First-principles data

* Heusler SnFe2Ti (110), 8.4 Å film: DFT (PBEsol) (remark: doubtful) E_vac − EF 4.44 eV
* TiSi, (100) film, about 7 Å thick, with Nb for the outermost Ti: DFT (PBEsol) E_vac − EF 3.90 eV
* TaGeC2 (10-10) in P63mc, 14.1 Å film: DFT (PBE) E_vac − EF 4.50 eV
* Sr2CuO3 in Immm, (001) surface, 6.3 Å film: PBEsol+D3(BJ) E_vac − EF 2.17 eV
* W2TaN3 (11-20) in P-6m2, 7.3 Å film: DFT (PBE) E_vac − EF 4.47 eV
* ordered Sn0.5Ge0.5Te1.25Se0.75, sheet: r2SCAN+D3(BJ) (remark: doubtful) E_vac − EF 5.29 eV
* Bi2Li (010) in Cmcm, 22.9 Å film: DFT (PBEsol) E_vac − EF 3.98 eV
* MnPSe3 in C2/m, sheet, 2 layers: DFT-LDA E_vac − EF 4.85 eV
* CuMnAl2 (110) in P4/mmm, 7.9 Å film: DFT (PBEsol) E_vac − EF 4.66 eV
* delta′-NbN in P63/mmc, (10-10) surface, 5.1 Å film: DFT (PBEsol) E_vac − EF 3.60 eV [experiment: NbN (phase not stated): work function 3.92 eV]
* IrWO4 (010) in Cmmm, 6.8 Å film: WC E_vac − EF 5.74 eV
* InBi2SbS2Te4, Pb_Bi (site 2 of 2) in a sheet, 1 in 4: r2SCAN+rVV10 E_vac − EF 5.59 eV
* PdCoGe (100) in P4/nmm, 5.4 Å film: optB88-vdW E_vac − EF 4.67 eV
* Al2CuNi (110) in P4/mmm, 6.1 Å film: DFT (PBE) E_vac − EF 4.60 eV
* Al5In2 (100) in C2/m, 8.9 Å film: DFT-LDA E_vac − EF 4.28 eV
* AlMn2Sb, (100) film, about 10 Å thick (on the ordered crystal's own axes), with Pb for the outermost Sb: DFT (PBE) E_vac − EF 4.13 eV
* MnP-type nickel germanide (100), 8.0 Å film: DFT (PBEsol) E_vac − EF 4.71 eV
* CuNi (001) in C2/m, 8.4 Å film: r2SCAN+rVV10 E_vac − EF 4.73 eV
* TaN (tantalum mononitride), (10-10) film, about 8 Å thick, with Ru for the outermost Ta: revPBE E_vac − EF 4.33 eV
* RuNi in P4/mmm, (101) surface, 8.5 Å film: DFT (PBEsol) E_vac − EF 5.25 eV
* NiSbS in P213, (001) surface, 11.7 Å film: r2SCAN meta-GGA E_vac − EF 4.75 eV
* Ti2TaSe6, sheet: DFT-LDA E_vac − EF 5.32 eV
* CuCo (10-10) in P-3m1, 6.5 Å film: DFT (PBE) E_vac − EF 4.05 eV
* SnRh2Ir (100) in I4/mmm, 4.0 Å film: DFT (PBE) E_vac − EF 4.38 eV